First-principles data

According to r2SCAN+U+rVV10, RbKCuCl4 [P21/m] has an electrons per atom (filled shells, Rb 4p) of 6.0, a band centre from the valence band top (filled shells, Rb 4p) of -8.74 eV, an electrons per atom (filled shells, K 3p) of 6.0, a band centre from the valence band top (filled shells, K 3p) of -11.51 eV, an electrons per atom (filled shells, Cu 3d) of 9.3 and a band centre from the valence band top (filled shells, Cu 3d) of -3.30 eV.
According to r2SCAN+rVV10 shifted to the HSE06 gap, CuGaP2Cl4 [Ccce] has a refractive index at 589 nm (along a) of 2.03, a refractive index at 589 nm (along b) of 2.15 and a refractive index at 589 nm (along c) of 2.02.
According to r²SCAN, trigonal Ta2Nb [P-3m1] has a quadrupole coupling size (Nb) of 8.70 MHz and a highest NQR line (Nb) of 1.45 MHz.
According to r²SCAN, monoclinic MnCu6Zn [C2/m] has a volume of 12 Å³/atom.
According to r2SCAN+U, monoclinic MnSO3 [P2_1/c] has a nearest neighbours (S–O) of 1.54 Å and a nearest neighbours (Mn–O) of 2.15 Å.
According to r²SCAN, cubic TaFeNiAl [F-43m] has a colour CIELAB (L*) of 75, a colour CIELAB (a*) of 6, a colour CIELAB (b*) of -1 and a colour CIELAB (C*) of 6.
According to r2SCAN+rVV10 shifted to the HSE06 gap, C4H9NO4S [Pc] has a refractive index at 589 nm (at 41° from a) of 1.60, a refractive index at 589 nm (along b) of 1.63 and a refractive index at 589 nm (at 14° from c) of 1.71.
At the r²SCAN level, tetragonal Ba2Pd3ZnGe4 [P-4m2] shows a plasma frequency of 4.41 eV, a rms Fermi velocity of 5.62 ×10⁵ m/s, a resistivity times mean free path of 14.9 ×10⁻¹⁶ Ω m², a lowest plasma frequency of 2.98 eV, a highest plasma frequency of 4.97 eV and a resistivity times mean free path along best axis of 11.8 ×10⁻¹⁶ Ω m².